Computed values

r2SCAN meta-GGA predicts that Mo in hcp Ru at the symmetric tilt grain boundary with boundary plane (10$\bar{1}$1) and rotation axis [1$\bar{2}$10] (solute swapped for a Ru atom 2.3 Å from the plane of the boundary, one per 0.66 nm² of boundary area) (remark: this method missed its lab check) has an E$_{seg}$ relative to a substitutional site in bulk Ru (negative if bound) of -0.08 eV.